First-principles data

Within r2SCAN meta-GGA, Fr$_2$AlTe$_3$O$_{12}$ (R$\bar{3}$m, rhombohedral) is found to have a field gradient Vzz (Te) of -20.2 ×10²¹ V/m² and a field gradient's asymmetry (Te) of 0.23.
Within r2SCAN meta-GGA, PbHgF$_6$ (R$\bar{3}$, rhombohedral) is found to have a field gradient Vzz (Pb) of -5.14 ×10²¹ V/m², a field gradient's asymmetry (Pb) of 0.00, a field gradient Vzz (F) of 15.2 ×10²¹ V/m² and a field gradient's asymmetry (F) of 0.28.
Fr$_2$LiGdBr$_6$ (Fm$\bar{3}$m, cubic) was studied in r2SCAN+rVV10, where its field gradient Vzz (Fr) equals 0.00 ×10²¹ V/m², its field gradient Vzz (Li) equals 0.00 ×10²¹ V/m², its field gradient Vzz (Gd) equals 0.00 ×10²¹ V/m², its field gradient Vzz (Br) equals 9.41 ×10²¹ V/m², its field gradient's asymmetry (Br) equals 0.00 and its quadrupole coupling size (Br) equals 70.3 MHz.
Within r2SCAN meta-GGA, MgHfCo$_4$ (F$\bar{4}$3m, cubic) is found to have a field gradient Vzz (Mg) of 0.00 ×10²¹ V/m², a field gradient Vzz (Hf) of 0.00 ×10²¹ V/m², a field gradient Vzz (Co) of -3.36 ×10²¹ V/m², a field gradient's asymmetry (Co) of 0.00, a quadrupole coupling size (Co) of 34.2 MHz and a highest NQR line (Co) of 7.32 MHz.
Y$_2$Cu$_2$Sb (P4/mbm, tetragonal) was studied in r2SCAN meta-GGA, where its field gradient Vzz (Y) equals -8.78 ×10²¹ V/m², its field gradient's asymmetry (Y) equals 0.20, its field gradient Vzz (Cu) equals 2.38 ×10²¹ V/m², its field gradient's asymmetry (Cu) equals 0.63, its quadrupole coupling size (Cu) equals 12.6 MHz and its highest NQR line (Cu) equals 6.73 MHz.
Within r2SCAN+rVV10, C$_{20}$H$_8$Cl$_2$N$_4$O$_4$ (P2$_1$/c, monoclinic) is found to have a field gradient Vzz (Cl) of 34.1 ×10²¹ V/m², a field gradient's asymmetry (Cl) of 0.21, a quadrupole coupling size (Cl) of 67.4 MHz and a highest NQR line (Cl) of 34.0 MHz.
Rb$_7$N$_{12}$Se (R$\bar{3}$, rhombohedral) was studied in r2SCAN meta-GGA, where its field gradient Vzz (Se) equals 2.81 ×10²¹ V/m² and its field gradient's asymmetry (Se) equals 0.00.
Fe$_2$Pt$_9$Zn (P4/mmm, tetragonal) was studied in r2SCAN meta-GGA, where its field gradient Vzz (Fe) equals -1.06 ×10²¹ V/m², its field gradient's asymmetry (Fe) equals 0.12, its field gradient Vzz (Zn) equals 0.49 ×10²¹ V/m², its field gradient's asymmetry (Zn) equals 0.13, its quadrupole coupling size (Zn) equals 1.45 MHz and its highest NQR line (Zn) equals 0.432 MHz.